* the aqueous cleavage of the Si-O bond of Si(OSiH3)(OH)2-OSiH3 (a cluster model of SiO2) by water (helped by F⁻), 3 further explicit waters, etchant at 1 mol/L, associative path: PBE0-D3(BJ)/SMD//B3LYP-D4 (remark: this method missed its lab check) Gibbs free energy change for forming the third intermediate (adduct) from the isolated reactants at 25 °C 69.1 kJ/mol, G(TS4) − G(separated reactants) for Si-O cleavage at 25 °C 73.7 kJ/mol, relative free energy of the product complex (PC) at 25 °C, with the sum of the isolated reactants set to zero 13.5 kJ/mol
* loss of one H atom from adsorbed HCN to the Co/Si-terminated CoSi(100) surface, leaving CN* and H*: harmonic transition-state theory on optB88-vdW//rev-vdW-DF2 (remark: the same calculation in rev-vdW-DF2 missed its lab check on barriers) lg(k_fwd/s⁻¹) at 200 °C 7.1, lg(k_fwd/s⁻¹) at 300 °C 8.2, lg(k_fwd/s⁻¹) at 400 °C 9.0, log10 of the backward rate constant in site⁻¹ s⁻¹ at 300 °C and unit coverages 8.4, log10 of the reaction probability per gas-surface collision at 300 °C 0.0